Simulation summary

Q: What does HSE06 give for melt-quenched amorphous Si–Al–O–N (23.1 at.% Si, 15.4 at.% Al, 45.5 at.% O and 16 at.% N) (remark: a learned potential made the glass)?
A: The computed E_gap (incl. tail states) is 4.69 eV.

Task: estimate the r2SCAN result for melt-quenched amorphous Nb8.9Hf7Te15.9O68.2 (remark: a learned potential made the glass).
Answer: low-frequency dielectric constant 20.4

Task: estimate the r2SCAN+rVV10 result for melt-quenched amorphous Ti19.9Al5.5Zr5.5Ge3.4O65.8 (remark: a learned potential made the glass).
Answer: mass density ρ_m 4.178 g/cm³, Young's modulus 121 GPa, average cation coordination 5.49, average nearest-neighbor bond length 1.949 Å and formation energy E_f -3.17 eV/atom

Q: What does r2SCAN+rVV10 give for melt-quenched amorphous InSiTeSe (atomic ratio In:Si:Te:Se = 5:21:52:22) (remark: a learned potential made the glass)?
A: The mass density ρ_m is 4.513 g/cm³, the Young's modulus is 14.9 GPa, the average coordination number is 2.59, the average nearest-neighbor bond length is 2.551 Å and the formation energy E_f is -0.130 eV/atom.